Calculated properties

PET-MAD-S 1.6 (machine-learned potential) run on Rb₂MgI₄ [I4/mmm] finished: softest optical mode frequency at q = 0 (negative if unstable) = 25.30 cm⁻¹
DFT (PBEsol) run on NaIF6 [R-3] (remark: without LO-TO splitting) finished: top zone-centre optical mode = 571 cm⁻¹